DFT results

tantalum cobalt silicide (TaCoSi) (Pnma), neutral Co vacancy defect, 24-atom cell | vdW-DF | density of states within about 0.4 eV of the Fermi level: 0.534 states/eV per atom
La2CuZn4Al3 (P-4m2), Cd substituting for Al (4-fold site), 16.7% Cd | PBEsol | density of states within about 0.4 eV of the Fermi level: 0.521 states/eV per atom
Mg-Pd-Ag compound MgPd2Ag (P4/mmm), neutral Ag-on-Mg antisite, 32-atom cell | r2SCAN+rVV10+SOC | density of states within about 0.4 eV of the Fermi level: 0.317 states/eV per atom
Ga3Al2P2Sb3 (R3m), neutral Ga-on-Al antisite (next to 3 P and 1 Sb), 30-atom cell | MS1 | density of states within about 0.4 eV of the Fermi level: 0.035 states/eV per atom
triuranium octoxide (P-31m) | PBEsol (remark: doubtful) | density of states within about 0.4 eV of the Fermi level: 1.004 states/eV per atom | spin polarisation near the Fermi level: 62.76 % | largest spin moment on one atom: 0.761 μB
Sc-Ti-Rh compound ScTiRh (P4/nmm), Ir replacing Rh, 1 in 8 | optB88-vdW | density of states within about 0.4 eV of the Fermi level: 1.008 states/eV per atom
La-Ga-Sn compound La4Ga3Sn (Pmm2), neutral La vacancy defect (next to 5 Ga and 2 Sn), 32-atom cell | PBEsol | density of states within about 0.4 eV of the Fermi level: 1.003 states/eV per atom
platinum nickel silicide (Pt2Ni12Si7) (P-6) | HSE06 | density of states within about 0.4 eV of the Fermi level: 0.275 states/eV per atom
Y-Pt-Pd-In compound YPtPdIn (P-3m1) | HISS | density of states within about 0.4 eV of the Fermi level: 0.444 states/eV per atom
Ge8SiSn5 (Cm), In replacing Sn (site 2 of 5), 1 in 15 | PBEsol | density of states within about 0.4 eV of the Fermi level: 0.114 states/eV per atom
TaIrGe (P-43m) | HSE06 (remark: doubtful: the average over energy may be far from the value at the Fermi level itself, and can even change the other way) | density of states within about 0.4 eV of the Fermi level: 0.311 states/eV per atom
V-Cr compound V3Cr (P4/mmm) | r2SCAN+SOC | density of states within about 0.4 eV of the Fermi level: 1.343 states/eV per atom
ordered Hf2In0.5Ga0.5N (P-6m2) | HSE06 | density of states within about 0.4 eV of the Fermi level: 0.275 states/eV per atom
S2Se2V3 (Cm) | r2SCAN | density of states within about 0.4 eV of the Fermi level: 0.414 states/eV per atom | spin polarisation near the Fermi level: 36.10 % | largest spin moment on one atom: 2.036 μB | energy of mixing from V3Se4 and V3S4 in the C2/m structure: 10.85 meV/atom
Co2AuTe4 (I41/amd), Ni substituting for Co, 1 in 8 | HSE06 | density of states within about 0.4 eV of the Fermi level: 0.229 states/eV per atom
Ca-La-Au-Cu compound CaLaAuCu (F-43m), neutral Au-on-La antisite, 32-atom cell | r2SCAN | density of states within about 0.4 eV of the Fermi level: 0.640 states/eV per atom
molybdenum phosphide (P3m1), Au replacing Mo, 1 in 18 | r2SCAN | density of states within about 0.4 eV of the Fermi level: 0.360 states/eV per atom
platinum lead silicide (Pt5PbSi) (P4/mmm), neutral Pt-on-Si antisite, 28-atom cell | HSE06 | density of states within about 0.4 eV of the Fermi level: 0.387 states/eV per atom
Sc-Ni-Al compound ScNiAl4 (P2_1/m), Hg replacing Al (4-fold site), 1 in 16 | SG4 | density of states within about 0.4 eV of the Fermi level: 0.343 states/eV per atom
silver copper selenide (AgCu8Se6) (R-3), S replacing Se, 1 in 12 | PBEsol | density of states within about 0.4 eV of the Fermi level: 0.503 states/eV per atom
HfTi7N4 (Imm2), neutral N vacancy (site 3 of 3), 36-atom cell | r2SCAN+SOC | density of states within about 0.4 eV of the Fermi level: 0.520 states/eV per atom
C2SiTi3 (P6_3/mmc) | TM | density of states within about 0.4 eV of the Fermi level: 0.301 states/eV per atom
SbSc2Se (R-3m), Bi replacing Sc, 1 in 14 | HSE06 | density of states within about 0.4 eV of the Fermi level: 0.388 states/eV per atom
niobium vanadium oxide (Nb2VO6) (P4_2/mnm) | r2SCAN (remark: not the ground state) | density of states within about 0.4 eV of the Fermi level: 0.275 states/eV per atom | spin polarisation near the Fermi level: 71.84 % | largest spin moment on one atom: 2.027 μB
hafnium chromium silicide (Hf2Cr3Si) (P6_3/mmc) | MN12-SX | density of states within about 0.4 eV of the Fermi level: 0.616 states/eV per atom
calcium lanthanum nitride (Ca2LaN2) (R-3m), neutral La-on-Ca antisite, 35-atom cell | r2SCAN+D4+SOC | density of states within about 0.4 eV of the Fermi level: 0.210 states/eV per atom
Ta-W-Mo compound TaW5Mo (Fmm2), vanadium replacing W (site 1 of 5), 20% V | vdW-DF2 | density of states within about 0.4 eV of the Fermi level: 0.575 states/eV per atom
strontium scandium antimonide (SrScSb) (P4/nmm), Ti replacing Sc, 1 in 8 | mBEEF | density of states within about 0.4 eV of the Fermi level: 0.683 states/eV per atom | spin polarisation near the Fermi level: 14.60 % | net spin moment of the cell: 1.03 μB | largest spin moment on one atom: 1.609 μB
Hf4CrN3 (P63/mmc), Ti substituting for Hf (3-fold site), 12.5% Ti | PBEsol | density of states within about 0.4 eV of the Fermi level: 0.515 states/eV per atom | spin polarisation near the Fermi level: 4.58 % | net spin moment of the cell: 4.896 μB | largest spin moment on one atom: 2.494 μB
TaPd2 (Immm), Ni substituting for Pd, 1 in 18 | PBEsol | density of states within about 0.4 eV of the Fermi level: 0.590 states/eV per atom
Ti-W-Al compound TiW2Al5 (P4/mmm), neutral Al-on-W antisite (next to 12 Al), 32-atom cell | HISS | density of states within about 0.4 eV of the Fermi level: 0.311 states/eV per atom
Mg-Ir-Pd-In compound Mg4IrPdIn2 (P-6m2) | rev-vdW-DF2 | density of states within about 0.4 eV of the Fermi level: 0.443 states/eV per atom